Calculated properties

orthorhombic lithium hexafluoroaluminate by r2SCAN meta-GGA => volume 9.4 Å³ per atom
monoclinic C₄H₈CdO₆ (space group P2₁/c, monoclinic) by r²SCAN+rVV10 shifted to the HSE06 gap => onset of direct absorption at 1 per μm 6.76 eV, calculated onset above band gap 0.43 eV, onset of direct absorption at 10 per μm 7.19 eV, direct absorption at 589 nm 0.00 per μm, efficiency of an ideal solar cell 0.5 μm thick by direct absorption 0.0 %
monoclinic YFeF₅ (space group C2/c, monoclinic) by r²SCAN+U => hole mass (along c) 25 m_e
tetragonal CsMg₄SbAs₂ (space group P4/mmm, tetragonal) by r²SCAN+rVV10 => volume 28.3 Å³ per atom